First-principles data

Na2LiAuS2 in Ibam; an optimally tuned hybrid (PBE-based); optimally tuned short-range exact-exchange fraction 35.5 %; mean-square spread of the Wannier orbital chosen for optimal tuning 2.17 Å²
lithium tin fluoride (LiSnF3) in R3m, No. 160; an optimally tuned hybrid (PBE-based); optimally tuned short-range exact-exchange fraction 39.5 %; mean-square spread of the Wannier orbital chosen for optimal tuning 2.59 Å²
ordered Cs0.5Li1.5Te in P4/nmm, No. 129; an optimally tuned hybrid (PBE-based); optimally tuned short-range exact-exchange fraction 44.9 %; mean-square spread of the Wannier orbital chosen for optimal tuning 3.34 Å²
MgAl2Se4 in R-3m; an optimally tuned hybrid (PBE-based); optimally tuned short-range exact-exchange fraction 38.9 %; mean-square spread of the Wannier orbital chosen for optimal tuning 2.22 Å²
BeGeN2 in Pmc21; an optimally tuned hybrid (PBE-based); optimally tuned short-range exact-exchange fraction 25.2 %; mean-square spread of the Wannier orbital chosen for optimal tuning 1.33 Å²
rubidium yttrium tungsten oxide (RbYW2O8) in P4/nnc, No. 126; an optimally tuned hybrid (PBE-based); optimally tuned short-range exact-exchange fraction 25.7 %; mean-square spread of the Wannier orbital chosen for optimal tuning 1.06 Å²
RbScS2O8 in P-3, No. 147; an optimally tuned hybrid (PBE-based); optimally tuned short-range exact-exchange fraction 40.7 %; mean-square spread of the Wannier orbital chosen for optimal tuning 3.08 Å²
NaLaS2 (sodium lanthanum sulfide) in P-3m1, No. 164; an optimally tuned hybrid (PBE-based); optimally tuned short-range exact-exchange fraction 34.2 %; mean-square spread of the Wannier orbital chosen for optimal tuning 2.42 Å²
vacancy-ordered double perovskite cesium hexabromopalladate(IV); an optimally tuned hybrid (PBE-based); optimally tuned short-range exact-exchange fraction 35.9 %; mean-square spread of the Wannier orbital chosen for optimal tuning 3.38 Å²
cesium thorium bromide (Cs2ThBr6) in Fm-3m, No. 225; an optimally tuned hybrid (PBE-based); optimally tuned short-range exact-exchange fraction 47.3 %; mean-square spread of the Wannier orbital chosen for optimal tuning 2.11 Å²
orthorhombic lithium thioindate; an optimally tuned hybrid (PBE-based); optimally tuned short-range exact-exchange fraction 31.3 %; mean-square spread of the Wannier orbital chosen for optimal tuning 1.91 Å²
CuYOSe in P4/nmm, No. 129; an optimally tuned hybrid (PBE-based); optimally tuned short-range exact-exchange fraction 28.4 %; mean-square spread of the Wannier orbital chosen for optimal tuning 2.44 Å²
cesium gold telluride (CsAuTe) in Pnma, No. 62; an optimally tuned hybrid (PBE-based); optimally tuned short-range exact-exchange fraction 34.7 %; mean-square spread of the Wannier orbital chosen for optimal tuning 3.48 Å²
Tl2HgZnF6 in R-3; an optimally tuned hybrid (PBE-based); optimally tuned short-range exact-exchange fraction 60.0 %; mean-square spread of the Wannier orbital chosen for optimal tuning 1.86 Å²
AsPO4 in Pnma, No. 62; an optimally tuned hybrid (PBE-based); optimally tuned short-range exact-exchange fraction 33.6 %; mean-square spread of the Wannier orbital chosen for optimal tuning 0.97 Å²
La2NbSiN5 in Ima2; an optimally tuned hybrid (PBE-based); optimally tuned short-range exact-exchange fraction 14.3 %; mean-square spread of the Wannier orbital chosen for optimal tuning 2.20 Å²
cesium mercury telluride (Cs2Hg3Te4) in Ibam, No. 72; an optimally tuned hybrid (PBE-based); optimally tuned short-range exact-exchange fraction 28.3 %; mean-square spread of the Wannier orbital chosen for optimal tuning 5.60 Å²
ordered Mg0.25Zn0.75Te in I-42m, No. 121; an optimally tuned hybrid (PBE-based); optimally tuned short-range exact-exchange fraction 36.1 %; mean-square spread of the Wannier orbital chosen for optimal tuning 3.39 Å²
SnTa2O6 in C2/c; an optimally tuned hybrid (PBE-based); optimally tuned short-range exact-exchange fraction 41.0 %; mean-square spread of the Wannier orbital chosen for optimal tuning 2.18 Å²
orthorhombic strontium plumbate in Pnma, No. 62; an optimally tuned hybrid (PBE-based); optimally tuned short-range exact-exchange fraction 18.3 %; mean-square spread of the Wannier orbital chosen for optimal tuning 1.19 Å²
cesium bismuth bromide (Cs4BiBr3) in C2/m, No. 12; an optimally tuned hybrid (PBE-based); optimally tuned short-range exact-exchange fraction 23.3 %; mean-square spread of the Wannier orbital chosen for optimal tuning 4.63 Å²
SrCs2Br2Cl2 in I4/mmm, No. 139; an optimally tuned hybrid (PBE-based); optimally tuned short-range exact-exchange fraction 53.0 %; mean-square spread of the Wannier orbital chosen for optimal tuning 1.98 Å²
LuCN2F in Pmmm, No. 47; an optimally tuned hybrid (PBE-based); optimally tuned short-range exact-exchange fraction 33.2 %; mean-square spread of the Wannier orbital chosen for optimal tuning 1.26 Å²
baddeleyite-type niobium oxynitride in P21/c, No. 14; an optimally tuned hybrid (PBE-based); optimally tuned short-range exact-exchange fraction 11.6 %; mean-square spread of the Wannier orbital chosen for optimal tuning 2.03 Å²
cesium yttrium zinc telluride (CsYZnTe3) in R3m, No. 160; an optimally tuned hybrid (PBE-based); optimally tuned short-range exact-exchange fraction 37.0 %; mean-square spread of the Wannier orbital chosen for optimal tuning 3.42 Å²
rhombohedral lanthanum gallate; an optimally tuned hybrid (PBE-based); optimally tuned short-range exact-exchange fraction 24.2 %; mean-square spread of the Wannier orbital chosen for optimal tuning 1.52 Å²
Th2LaO4N in R3m, No. 160; an optimally tuned hybrid (PBE-based); optimally tuned short-range exact-exchange fraction 14.1 %; mean-square spread of the Wannier orbital chosen for optimal tuning 6.08 Å²
Li2ZrN2 in P-3m1; an optimally tuned hybrid (PBE-based); optimally tuned short-range exact-exchange fraction 16.8 %; mean-square spread of the Wannier orbital chosen for optimal tuning 1.82 Å²
barium beryllium nitride (BaBe2N2) in I4/mcm, No. 140; an optimally tuned hybrid (PBE-based); optimally tuned short-range exact-exchange fraction 20.7 %; mean-square spread of the Wannier orbital chosen for optimal tuning 2.50 Å²
cesium thallium fluoride (CsTl4F5) in I-4, No. 82; an optimally tuned hybrid (PBE-based); optimally tuned short-range exact-exchange fraction 35.5 %; mean-square spread of the Wannier orbital chosen for optimal tuning 2.72 Å²
lead lutetium oxide (PbLu2O4) in Cmcm, No. 63; an optimally tuned hybrid (PBE-based); optimally tuned short-range exact-exchange fraction 20.6 %; mean-square spread of the Wannier orbital chosen for optimal tuning 2.36 Å²
Al2MgGeO6 in R3, No. 146; an optimally tuned hybrid (PBE-based); optimally tuned short-range exact-exchange fraction 31.6 %; mean-square spread of the Wannier orbital chosen for optimal tuning 0.86 Å²